Calculated properties

| Formula | Space group | Case | Theory | Remark | Result |
|---|---|---|---|---|---|
| SrAg3Ga2 | P6/mmm | - | WC | - | density of states within about 0.4 eV of the Fermi level 0.448 states/eV per atom |
| ordered WS1.5Te0.5 | C2/m | freestanding sheet, 1 layer | HSE06+D3(BJ) | doubtful: it includes the strain energy of another functional's geometry | formation energy -0.6 eV per atom |
| Ge1 O6 Sr1 Te1 | P312 | (11-20) face, 7.6 Å film | HSE12s | - | ionization energy 8.2 eV |
| La2ZnCrO6 | R-3 | (11-20) surface, 11.1 Å film | PBEsol | - | work function 4.7 eV |
| Br3 Cs1 Pb1 | Cmcm | (100) face, 6.7 Å film | HISS+SOC | - | theoretical band gap 1.7 eV |
| Bi2 C1 Ti6 | I4/mmm | (101) face, 4.8 Å film | MACE-MPA-0 (machine-learned potential) | - | surface energy 1.1 J/m² |
| Mo3 N2 | R-3m | - | vdW-DF2 | - | density of states within about 0.4 eV of the Fermi level 0.556 states/eV per atom |
| La3RhAg2In3 | P-62m | (10-10) surface, 19.5 Å film | r2SCAN | - | surface energy 0.8 J/m² |
| Mo3 Se7 Te1 Ti1 | P1 | bismuth on the selenium site (BiSe) (site 3 of 7), 1 in 14 | vdW-DF-cx | - | density of states within about 0.4 eV of the Fermi level 0.546 states/eV per atom |
| orthorhombic TiNiSi | Pnma | neutral Ti vacancy, 24-atom cell | r2SCAN | - | density of states within about 0.4 eV of the Fermi level 0.632 states/eV per atom |
| H1 Na3 Te1 | P63/mmc | arsenic on the tellurium site (AsTe), 1 in 6 | HSE06 | doubtful: it includes the strain energy of another functional's geometry | substitution energy 2.8 eV |
| As3 Ga6 P2 Sb1 | Pm | lead on the gallium site (PbGa) (next to 1 As and 3 P), 1 in 12 | HSE06 | doubtful: it includes the strain energy of another functional's geometry | substitution energy 2.0 eV |
| Mo3 S4 Se4 Ti1 | P3m1 | bromine on the sulfur site (BrS) (site 1 of 4), 1 in 16 | rVV10 | - | substitution energy 1.2 eV |
| half-Heusler VRuSb | F-43m | (110) surface, 10.6 Å film | MVS | - | ionization energy 4.5 eV |
| Cr2GaC MAX phase | - | zirconium on the gallium site (ZrGa), 12.5% Zr | r2SCAN | - | density of states within about 0.4 eV of the Fermi level 0.768 states/eV per atom |
| Ag1 Ca2 Pd4 Sb3 | P-4m2 | - | r2SCAN | - | density of states within about 0.4 eV of the Fermi level 0.415 states/eV per atom |